- Zr2PtAl2 (space group P4/mbm): r2SCAN DOS(E_F) 0.32 per eV per atom
- TiPt2Zn3 (space group C2/m): r2SCAN absorptive part of the interband relative permittivity at 0.5 eV 43, absorptive part of the interband relative permittivity at 0.75 eV 38, absorptive part of the interband relative permittivity at 1 eV 32, absorptive part of the interband relative permittivity at 1.25 eV 33, absorptive part of the interband relative permittivity at 1.5 eV 30, absorptive part of the interband relative permittivity at 2 eV 26
- K2SbCl3F2 (space group P212121): HSE06 calculated minimum vertical gap between the valence and conduction bands 5.23 eV, calculated E_g (with SOC) 5.08 eV, calculated lowest direct bandgap including spin-orbit interaction 5.10 eV; vs experimental value: K2SbCl3F2 (phase not stated): optical gap 4.01 eV
- RhGa2Sn (space group Cmcm): r2SCAN resistivity × MFP, worst axis 21.3 ×10⁻¹⁶ Ω m²
- Ba2Sr3In5Sn (space group P-6m2): r2SCAN optical reflectivity R at 450 nm 49 %, optical reflectivity R at 550 nm 57 %, optical reflectivity R at 633 nm 55 %, optical reflectivity R at 650 nm 54 %
- HfVB4 (space group Immm): r2SCAN absorptive part of the interband relative permittivity at 3 eV 14, absorptive part of the interband relative permittivity at 5 eV 11
- Y4PtPS2 (space group P2/m): r2SCAN mean atomic volume 23 Å³/atom
- ordered Hf0.5Ti0.5NiGe2 (space group P4mm): r2SCAN Hf local moment 0.04 Bohr magnetons, Ti local moment 0.17 Bohr magnetons, Ni local moment 0.45 Bohr magnetons
- ordered LiMg0.5Zn0.5Cl3 (space group R3): r2SCAN ΔH_f -1.9 eV per atom
- NaGaSi2O6 (space group C2/c): r2SCAN C11 226 GPa, C12 77.0 GPa, C13 68.4 GPa, C22 217 GPa, C23 84.3 GPa, C33 289 GPa
- Ca4Ni2CuC5 (space group C2/m): r2SCAN absorptive part ε_2 of the interband dielectric function averaged from 800 to 2500 nm 9.0
- Zr2Co3Ru (space group P63/mmc): r2SCAN net magnetic moment μ 0.0 μB per atom